Computed values

Formula; Theory; Result
bct In (101)/tetragonal FeNi (101), lattice match 2; r²SCAN+rVV10; "work of separation 2.49 J m⁻²; minimum atom–atom distance between film and substrate 2.54 Å; contact potential difference Φ(In) − Φ(FeNi) -1.02 eV"
cubic CaF₂ (111)/hexagonal ZnO (0001)B, lattice match 2; r²SCAN+rVV10; "work of separation 0.952 J m⁻²; minimum atom–atom distance between film and substrate 2.20 Å"